Computed values

We ran HISS on F_O in amorphous In-Ga-Zn-O (In:Ga:Zn = 3:2:1) (at an O site with original bond lengths of 1.86 and 1.95 Å (Ga–O) and 2.15 Å (In–O), EF at the CBM, relative to ½F2 and ½O2) (remark: a learned potential made the glass; not checked against measurements; one site in one model) and found that its E_f (q = -1) is 0.45 eV.
We ran r²SCAN on r²SCAN+rVV10 geometries on a C atom (bonded to 3 H and O) of intact adsorbed MeOH on non-crystalline HfO2 carrying 6.7 OH per nm² of surface (at a coverage of 0.84/nm²) (remark: one small patch, and a learned potential made the glass) and found that its initial-state Bader charge of C (no core hole) is 0.42 e, its final-state Bader charge of C, including the core-hole charge is -0.59 e and its extra electrons in the adsorbate's Bader volumes with the core hole relative to the ground state (overestimate of charge transfer) is 0.14.
When Zr(NEtMe)4 adsorbed on hydroxylated monoclinic ZrO2(-111), with 4.5 bridging OH per nm² (molecular adsorption, coverage 0.75 nm⁻²) is calculated with r²SCAN+rVV10 (remark: a bond of the surface opens), the E_def,surf is 1.33 eV, the adsorbate strain energy (distortion/interaction analysis) is 3.37 eV, the ΔE_int of the deformed adsorbate and slab is -6.94 eV and the ΔEc,nl on adsorption (nonlocal dispersion term) is -1.26 eV.
When interstitial N diffusion in cubic intermetallic IrAl [Pm-3m, #221] (rate-limiting transition state for 3D diffusion, N with 2 Al and 3 Ir neighbors) is calculated with r²SCAN (remark: the real crystal is probably full of vacancies, unlike this ideal one), the shortest N-Al interatomic distance is 1.78 Å, the shortest N-Ir interatomic distance is 2.04 Å, the distance from N to the nearest ideal Al lattice site is 1.56 Å and the site-to-site distance d for the N jump is 1.44 Å.
When the reaction O-SiH(NMe2)2* + OH → O-Si(NMe2)2(OH)* + H (ligand's substitution by a radical; following O-H* + SiH(NMe2)3 → O-SiH(NMe2)2* + HNMe2; the grafted Si is bonded to one O of the surface) on α-cristobalite SiO2(101) with 4.9 single Si-OH groups per nm² (cell cross-section 1.63 nm² parallel to the surface) is calculated with HSE06-D3(BJ)//r²SCAN+rVV10 (remark: not checked against measurements), the energy change on going from the separated reactants to the separated products is -1.58 eV, the overall reaction energy at the best site found, separated reactants to separated products is -1.89 eV, the pre-desorption reaction energy, from separated reactants to adsorbed products is -1.61 eV and the product desorption energy is 0.03 eV.
When a surface Ti atom (bonded to 5 O; 2.7 Å below the surface's top heavy atom; one of 3 alike) of chlorinated rutile TiO2(110), with 2.6 terminal Cl and 2.6 bridging Cl per nm² is calculated with r²SCAN on r²SCAN+rVV10 geometries, the initial-state Bader charge of Ti (no core hole) is 2.29 e, the final-state Bader charge of Ti, including the core-hole charge is 2.08 e and the full span of initial-state Ti 2p3/2 XPS shifts within the set of like atoms (highest − lowest) is 0.10 eV.
We ran r²SCAN + Boltzmann transport with a constant mean free path on hexagonal intermetallic Al5W [P6_322, #182] (r2SCAN-relaxed structure) (remark: this method missed its lab check) and found that its ordinary Hall effect (OHE) coefficient in a weak a-axis magnetic field at 295 K (negative for electrons) is -5.45 ×10⁻¹⁰ m³/C, its normal Hall coefficient at 295 K in a weak magnetic field parallel to c (negative for n-type conduction) is -0.083 ×10⁻¹⁰ m³/C and its ordinary ⟨RH⟩ (295 K, B → 0, orientation average) is -3.66 ×10⁻¹⁰ m³/C.
We ran r²SCAN on an O atom (bonded to 1 In, 1 Ga and 1 Zn; 3.42 Å from the defect) at interstitial H (charge -1; as a hydroxyl; nearest metals Ga at 2.3 Å, Zn at 2.5 Å, Zn at 2.6 Å, In at 3.0 Å and Zn at 3.1 Å) in amorphous phase of InGaZnO4 (3 K/ps quench) (remark: not checked against measurements; a learned potential made the glass; it may ionize in a larger cell; metals trap two of the electrons, and in HSE06 such forms are almost never as stable as charge +1; without the cell's charged background, about 0.2 eV higher per unit of positive charge; with the core hole its sign may differ) and found that its initial-state oxygen 1s core-electron binding energy minus its mean value in the film without defects is -0.14 eV and its initial-state chemical shift of the O 1s XPS binding energy from the same atom's defect-free value is 0.12 eV.